compound, system, method, remark, result
the reaction Mo(NH)(CO)3* → Mo(CO)3* + NH* on Mo/N-terminated β-Mo2N(001), -, r2SCAN+rVV10//rev-vdW-DF2, this method puts whole depositions too far uphill, ΔE of reaction with adsorbates at infinite separation 0.14 eV
"hydroxylated monoclinic HfO2(-111), with 2.3 terminal OH and 2.3 bridging OH per nm²", "Si atom (bonded to 3 H, and to O of the surface) of intact adsorbed SiH4, coverage 0.76 per nm²", HSE06 ΔSCF on r2SCAN+rVV10 geometries, "its lab check passed, but had no case like this", "Si 2p3/2 BE (vs. E_vac of the adsorbate-free surface, one-point calibration to experiment) 106.06 eV"